Simulation summary

* calcium telluride (CaTe) in No. 194, P = 1.5 GPa, initial structure: wurtzite: RPA@r2SCAN enthalpy relative to the NiAs type structure 189.7 meV/atom